Crystal  Symmetry  System  Functional  Remark  Work function [eV]
beta-LiPb  Pm-3m  (110) surface, 12.6 Å film  r2SCAN  -  3.82
TaNb2C3  Immm  (010) surface plane, 8.9 Å thick film  PBEsol  -  3.63
vanadium disulfide  P-3m1  sheet, 3-layer stack  r2SCAN  -  5.61
WMoS4  -  Bi-on-Mo substitution in a sheet, 25% Bi-doped  r2SCAN  -  5.62
Ni2GeSi  Pmc21  (010) surface, 5.6 Å film  r2SCAN  -  4.39
NiAs-type NiBi  P63/mmc  (11-20) surface, 10.3 Å film  PBEsol  -  4.32
PdSn4  Ccce  (110) surface plane, 8.6 Å thick film  revPBE  -  3.94
TiGeSi  C2/c  (001) surface plane, 8.7 Å thick film  PBE  -  3.81
marcasite iron ditelluride  Pnnm  (001) surface plane, 9.7 Å thick film  PBEsol  doubtful  4.82
RuCoGeSi  -  (100) film, about 14 Å thick (on the ordered crystal's own axes), with Pd for the outermost Ge  r2SCAN  doubtful  4.27
Hf2TaNbC4  P4/mmm  (110) surface, 11.4 Å film  PBE  -  3.47
CoPtGe2  Pmn21  (100) surface, 5.4 Å film  r²SCAN+rVV10  -  4.81
vanadium dioxide  -  (001) film, about 7 Å thick, with niobium in place of the outermost vanadium  PBE  -  4.07
Sn4As3  R-3m  (10-11) surface plane, 7.2 Å thick film  r2SCAN  -  4.46
HfSe  P-6m2  (11-20) surface, 5.2 Å film  rSCAN  -  3.66
CoWP  Pnma  (010) surface plane, 3.8 Å thick film  PBE  -  4.54